Calculated properties

Crystal	Symmetry	Case	Functional	Remark	Electron-phonon coupling constant λ	Electronic MFP λ_e (T = 300 K) [nm]
Ti2MoNi	Fm-3m	-	PBEsol	-	0.134	12.49
Ti6PtAu	Pm-3	fixed Ti6PtIn cell	PBEsol	-	0.444	2.931
ZrAuZn2	F-43m	-	r2SCAN	-	0.849	3.170
Ga2Al2N3P	P3m1	[1-100] axis strained uniaxially by +0.8%	PBEsol	doubtful	0.161	39.16
HfTaNbCu	F-43m	fixed HfTaNbIr cell	r2SCAN	-	0.493	3.831
Pt3Cd	Cmmm	fixed Pt3In cell	PBEsol	-	0.349	7.534
SnCu	Cmcm	-	PBEsol	-	0.433	12.31
Hf2Ge	I4/mcm	[100] axis strained uniaxially by +3%	r2SCAN	-	0.324	9.434
MgYIr4	F-43m	-	PBEsol	doubtful	1.885	0.886
Heusler ScCu2In	Fm-3m	-	PBEsol	-	0.288	9.865
NbO	Pm-3m	at 2.5 GPa	r2SCAN	-	0.511	8.426
BaSrZnGe	Amm2	fixed BaSrSnGe cell	r2SCAN	doubtful	1.181	1.536
Pd3Au	Pmm2	-	r2SCAN	-	0.413	5.707
CaZnSi	C2/m	-	r2SCAN	-	0.398	7.729
RuPt	Pmmn	-	PBEsol	-	0.408	7.325
Y2PtCuAl4	Amm2	-	r2SCAN	-	0.204	12.65